Simulation summary

At the r²SCAN+U level, CrCoNiO$_4$ [#91] shows a root-mean-square displacement of Ni along one axis at 0 K of 0.038 Å, a root-mean-square displacement of Co along one axis at 0 K of 0.039 Å, a root-mean-square displacement of Cr along one axis at 0 K of 0.036 Å and a root-mean-square displacement of O along one axis at 0 K of 0.052 Å.
According to r²SCAN, Al$_2$La$_4$O$_9$ [#14] has a root-mean-square displacement of La along one axis at 0 K of 0.033 Å, a root-mean-square displacement of Al along one axis at 0 K of 0.043 Å and a root-mean-square displacement of O along one axis at 0 K of 0.060 Å.
At the r²SCAN level, In$_2$Pd$_3$Ca [#194] shows a root-mean-square displacement of Ca along one axis at 0 K of 0.052 Å, a root-mean-square displacement of Pd along one axis at 0 K of 0.041 Å and a root-mean-square displacement of In along one axis at 0 K of 0.039 Å.
At the r²SCAN level, EuNi₂As₂ [I4/mmm] shows a root-mean-square displacement of Eu along one axis at 0 K of 0.035 Å, a root-mean-square displacement of Ni along one axis at 0 K of 0.050 Å and a root-mean-square displacement of As along one axis at 0 K of 0.042 Å.
At the r²SCAN+U+rVV10 level, cobalt(II) bromide [#164] shows a root-mean-square displacement of Co along one axis at 0 K of 0.050 Å and a root-mean-square displacement of Br along one axis at 0 K of 0.046 Å.
At the r²SCAN+U level, LiNbO3-type manganese metastannate shows a root-mean-square displacement of Mn along one axis at 0 K of 0.043 Å, a root-mean-square displacement of Sn along one axis at 0 K of 0.030 Å and a root-mean-square displacement of O along one axis at 0 K of 0.055 Å.
According to r²SCAN, double perovskite RuEuSr$_2$O$_6$ has a root-mean-square displacement of Sr along one axis at 0 K of 0.042 Å, a root-mean-square displacement of Eu along one axis at 0 K of 0.030 Å, a root-mean-square displacement of Ru along one axis at 0 K of 0.030 Å and a root-mean-square displacement of O along one axis at 0 K of 0.060 Å.
According to r²SCAN, gadolinium pyrosilicate [#92] has a root-mean-square displacement of Gd along one axis at 0 K of 0.031 Å, a root-mean-square displacement of Si along one axis at 0 K of 0.040 Å and a root-mean-square displacement of O along one axis at 0 K of 0.056 Å.
According to r²SCAN, La$_2$SeSF$_2$ [#99] has a root-mean-square displacement of La along one axis at 0 K of 0.035 Å, a root-mean-square displacement of Se along one axis at 0 K of 0.040 Å, a root-mean-square displacement of S along one axis at 0 K of 0.053 Å and a root-mean-square displacement of F along one axis at 0 K of 0.063 Å.
At the r²SCAN+rVV10 level, DyCo(CN)6·4H2O [Cmcm] shows a root-mean-square displacement of Dy along one axis at 0 K of 0.034 Å, a root-mean-square displacement of Co along one axis at 0 K of 0.039 Å, a root-mean-square displacement of C along one axis at 0 K of 0.064 Å, a root-mean-square displacement of O along one axis at 0 K of 0.081 Å, a root-mean-square displacement of N along one axis at 0 K of 0.076 Å and a root-mean-square displacement of H along one axis at 0 K of 0.158 Å.
At the r²SCAN level, Ba$_3$Si$_2$B$_6$O$_{16}$ [#2] shows a root-mean-square displacement of Ba along one axis at 0 K of 0.037 Å, a root-mean-square displacement of Si along one axis at 0 K of 0.040 Å, a root-mean-square displacement of B along one axis at 0 K of 0.051 Å and a root-mean-square displacement of O along one axis at 0 K of 0.056 Å.
At the r²SCAN level, C14 Laves phase Re$_2$Lu shows a root-mean-square displacement of Lu along one axis at 0 K of 0.030 Å and a root-mean-square displacement of Re along one axis at 0 K of 0.028 Å.
According to r²SCAN+rVV10, Pd3As2S8 [P-3m1] has a root-mean-square displacement of Pd along one axis at 0 K of 0.040 Å, a root-mean-square displacement of As along one axis at 0 K of 0.044 Å and a root-mean-square displacement of S along one axis at 0 K of 0.057 Å.
At the r²SCAN level, pyrite-type SnN$_2$ shows a root-mean-square displacement of Sn along one axis at 0 K of 0.029 Å and a root-mean-square displacement of N along one axis at 0 K of 0.048 Å.
According to r²SCAN, SnGa$_2$O$_4$ [#40] has a root-mean-square displacement of Ga along one axis at 0 K of 0.040 Å, a root-mean-square displacement of Sn along one axis at 0 K of 0.040 Å and a root-mean-square displacement of O along one axis at 0 K of 0.062 Å.
At the r²SCAN level, Al$_2$InF$_9$ [#150] shows a root-mean-square displacement of In along one axis at 0 K of 0.034 Å, a root-mean-square displacement of Al along one axis at 0 K of 0.043 Å and a root-mean-square displacement of F along one axis at 0 K of 0.062 Å.
According to r²SCAN, Ru$_2$SrO$_6$ [#162] has a root-mean-square displacement of Sr along one axis at 0 K of 0.042 Å, a root-mean-square displacement of Ru along one axis at 0 K of 0.033 Å and a root-mean-square displacement of O along one axis at 0 K of 0.057 Å.
At the r²SCAN+U level, perovskite holmium chromite shows a root-mean-square displacement of Ho along one axis at 0 K of 0.030 Å, a root-mean-square displacement of Cr along one axis at 0 K of 0.034 Å and a root-mean-square displacement of O along one axis at 0 K of 0.052 Å.
At the r²SCAN+rVV10 level, Mn$_3$Sb$_4$N$_4$H$_{10}$O$_2$S$_8$ [#2] shows a root-mean-square displacement of Mn along one axis at 0 K of 0.053 Å, a root-mean-square displacement of Sb along one axis at 0 K of 0.043 Å, a root-mean-square displacement of O along one axis at 0 K of 0.063 Å, a root-mean-square displacement of N along one axis at 0 K of 0.068 Å, a root-mean-square displacement of H along one axis at 0 K of 0.143 Å and a root-mean-square displacement of S along one axis at 0 K of 0.057 Å.
According to r²SCAN+rVV10, Ba4Te3Se [Pmmm] has a root-mean-square displacement of Ba along one axis at 0 K of 0.042 Å, a root-mean-square displacement of Te along one axis at 0 K of 0.042 Å and a root-mean-square displacement of Se along one axis at 0 K of 0.049 Å.
According to r²SCAN, RhScLa$_2$O$_6$ [#14] has a root-mean-square displacement of La along one axis at 0 K of 0.034 Å, a root-mean-square displacement of Sc along one axis at 0 K of 0.038 Å, a root-mean-square displacement of Rh along one axis at 0 K of 0.029 Å and a root-mean-square displacement of O along one axis at 0 K of 0.057 Å.
At the r²SCAN level, In$_3$Gd$_5$O [#140] shows a root-mean-square displacement of Gd along one axis at 0 K of 0.038 Å, a root-mean-square displacement of In along one axis at 0 K of 0.041 Å and a root-mean-square displacement of O along one axis at 0 K of 0.058 Å.
At the r²SCAN level, SmNbO4 [C2/c] shows a root-mean-square displacement of Sm along one axis at 0 K of 0.031 Å, a root-mean-square displacement of Nb along one axis at 0 K of 0.033 Å and a root-mean-square displacement of O along one axis at 0 K of 0.057 Å.
According to r²SCAN+rVV10, CaYAgTe2Se [Cmcm] has a root-mean-square displacement of Ag along one axis at 0 K of 0.047 Å, a root-mean-square displacement of Ca along one axis at 0 K of 0.063 Å, a root-mean-square displacement of Y along one axis at 0 K of 0.042 Å, a root-mean-square displacement of Te along one axis at 0 K of 0.040 Å and a root-mean-square displacement of Se along one axis at 0 K of 0.044 Å.
At the r²SCAN+rVV10 level, C$_4$H$_4$BrCsN$_2$O$_3$ [#14] shows a root-mean-square displacement of Cs along one axis at 0 K of 0.050 Å, a root-mean-square displacement of C along one axis at 0 K of 0.064 Å, a root-mean-square displacement of O along one axis at 0 K of 0.077 Å, a root-mean-square displacement of N along one axis at 0 K of 0.069 Å, a root-mean-square displacement of H along one axis at 0 K of 0.137 Å and a root-mean-square displacement of Br along one axis at 0 K of 0.057 Å.
According to r²SCAN+U, NbCrSr$_2$O$_6$ [#12] has a root-mean-square displacement of Sr along one axis at 0 K of 0.041 Å, a root-mean-square displacement of Cr along one axis at 0 K of 0.034 Å, a root-mean-square displacement of Nb along one axis at 0 K of 0.030 Å and a root-mean-square displacement of O along one axis at 0 K of 0.058 Å.
At the r²SCAN level, IrFe$_7$ [#229] shows a root-mean-square displacement of Fe along one axis at 0 K of 0.039 Å and a root-mean-square displacement of Ir along one axis at 0 K of 0.026 Å.
At the r²SCAN level, Au$_3$SbS$_3$ [#161] shows a root-mean-square displacement of Au along one axis at 0 K of 0.042 Å, a root-mean-square displacement of Sb along one axis at 0 K of 0.042 Å and a root-mean-square displacement of S along one axis at 0 K of 0.052 Å.
At the r²SCAN level, K$_2$GeI$_6$O$_{18}$ [#148] shows a root-mean-square displacement of K along one axis at 0 K of 0.064 Å, a root-mean-square displacement of Ge along one axis at 0 K of 0.037 Å, a root-mean-square displacement of I along one axis at 0 K of 0.036 Å and a root-mean-square displacement of O along one axis at 0 K of 0.064 Å.
At the r²SCAN+U level, Mn$_2$BaO$_4$ [#11] shows a root-mean-square displacement of Ba along one axis at 0 K of 0.037 Å, a root-mean-square displacement of Mn along one axis at 0 K of 0.040 Å and a root-mean-square displacement of O along one axis at 0 K of 0.057 Å.
At the r²SCAN level, FeMn$_5$ [#65] shows a root-mean-square displacement of Mn along one axis at 0 K of 0.044 Å and a root-mean-square displacement of Fe along one axis at 0 K of 0.042 Å.
At the r²SCAN level, SnCaS$_3$ [#148] shows a root-mean-square displacement of Ca along one axis at 0 K of 0.054 Å, a root-mean-square displacement of Sn along one axis at 0 K of 0.038 Å and a root-mean-square displacement of S along one axis at 0 K of 0.054 Å.